First-principles data

Within PBEsol on r²SCAN+rVV10 geometries, a freestanding anatase-phase (I41/amd) TiO₂ nanosheet with (101) faces and 6 cation layers (2×1, no adsorbates, 2 Nd_Ti + 1 V_O / 39 Å², dopants in the outermost cation layer) (remark: the same calculation in r2SCAN+rVV10 missed its lab check) is found to have a Nd segregation energy relative to the central layer of the film, negative for favorable segregation of -0.194 eV per Nd.

a free-standing (101) slab of tetragonal (P42/nmc) ZrO₂ with 6 cation layers (3.6 × 3.6 × 5.2 Å cell setting, bare surfaces, 2 Zr replaced by Nd in the topmost cation layer and 1 O removed from the slab per 45 Å² cell) was studied in r²SCAN+rVV10 (remark: this method missed its lab check; the doped film is only metastable with the dopants in the middle; includes a rearrangement of a face with the dopants in the middle), where its Nd segregation energy relative to the central layer of the film, negative for favorable segregation equals -0.854 eV per Nd.

a free-standing (100) slab of polar orthorhombic (Pca21) HfO₂ with 6 cation layers (clean 1×2 slab, polar direction c, 1 V_O and 2 substitutional Nd on Hf sites per 51 Å² cell, dopants in cation layer 2 (surface = 1)) was studied in r²SCAN+rVV10 (remark: this method missed its lab check; the doped film is only metastable; the doped film is only metastable with the dopants in the middle; includes a rearrangement of a face with the dopants in the middle), where its Nd segregation energy relative to the central layer of the film, negative for favorable segregation equals -0.243 eV per Nd.